## cubic CsO4Cl (F-43m)
GGA-PBE results
cell parameter a: 8.083 Å
volumetric mass density: 2.922 g/cm³
average nearest-neighbor distance ⟨dNN⟩: 1.791 Å
measured: a = 7.97 Å (cubic KClO4 type, form stable above about 220 C); CsO4Cl (H0_2, Pnma): density 3.327 g/cm³